Computed values

| crystal | space group | system | theory | result |
|---|---|---|---|---|
| Ti₂V₂C₃N | Cmmm | - | PET-MAD-S 1.6 (machine-learned potential) | lowest optical phonon frequency at Γ (imaginary shown as negative) 158.7 cm^-1 |
| RbTaSI₄ | C2 | - | PET-OMat-S+D3(BJ) (machine-learned potential) | lowest optical phonon frequency at Γ (imaginary shown as negative) 41.03 cm^-1 |
| BaCuAlSi2 | I-4m2 | - | PBEsol | lowest optical phonon frequency at Γ (imaginary shown as negative) 41.79 cm^-1 |
| BaInAlTe4 | P4/nbm | - | PET-MAD-S 1.6 (machine-learned potential) | lowest optical phonon frequency at Γ (imaginary shown as negative) 32.89 cm^-1; lattice thermal conductivity (κxx + κyy + κzz)/3 at 300 K 1.575 W/(m K); κ_lat ⊥ c at 300 K 1.282 W/(m K); c-axis lattice thermal conductivity at 300 K 2.161 W/(m K); average κL at 300 K (isotopically pure) 1.589 W/(m K) |
| Ba₂SrWO₆ | Fm3̄m | keeping the Ba₂SrSeO₆ lattice | r2SCAN+D3(BJ)-ATM | lowest optical phonon frequency at Γ (imaginary shown as negative) -161.6 cm^-1; relative permittivity εr (electronic contribution, averaged over directions) 4.194; n∞ (orientational average) 2.048; birefringence (ne − no) 0.000 |
| Rb2AuH5 | I4mm | +1.2% biaxial strain in the (001) plane | HSE06 | lowest optical phonon frequency at Γ (imaginary shown as negative) 59.16 cm^-1 |
| KBaAs | P63/mmc | - | PBEsol | lowest optical phonon frequency at Γ (imaginary shown as negative) 56.82 cm^-1 |
| Ba₂PI | P3̄m1 | - | PBEsol | lowest optical phonon frequency at Γ (imaginary shown as negative) 51.11 cm^-1; relative permittivity εr (electronic contribution, averaged over directions) 6.194; n∞ (orientational average) 2.489 |
| NbRuAl | Cmcm | - | PBEsol | lowest optical phonon frequency at Γ (imaginary shown as negative) 98.57 cm^-1; electron-phonon coupling strength λ 0.724; mean free path of electrons at 300 K 4.060 nm |
| SrMg2H6 | P-31m | -2.25% biaxial strain in the (11-20) plane | PET-MAD-S 1.6 (machine-learned potential) | lowest optical phonon frequency at Γ (imaginary shown as negative) 19.27 cm^-1 |
| ZrGeSb | P4/nmm | +1% uniaxial strain along [001] | PBEsol | lowest optical phonon frequency at Γ (imaginary shown as negative) 99.88 cm^-1 |
| RbAuF6 | R-3 | - | r2SCAN | lowest optical phonon frequency at Γ (imaginary shown as negative) 73.62 cm^-1; relative permittivity εr (electronic contribution, averaged over directions) 2.450; n∞ (orientational average) 1.565; birefringence (ne − no) 0.029 |
| LiBaN | P4₂/mmc | - | PBEsol | lowest optical phonon frequency at Γ (imaginary shown as negative) 85.41 cm^-1 |
| Sb₄Se₄TeS | P2/m | biaxial ε∥ = -1.5%, (001) plane | vdW-DF2 | lowest optical phonon frequency at Γ (imaginary shown as negative) -41.75 cm^-1 |
| V₂Ru₃Ir₃ | P6̄m2 | - | PBEsol | lowest optical phonon frequency at Γ (imaginary shown as negative) 101.6 cm^-1 |
| Ti₄RuPd | P4/mmm | -3% biaxial strain in (001), no Poisson relaxation | HSE06 | lowest optical phonon frequency at Γ (imaginary shown as negative) 115.3 cm^-1 |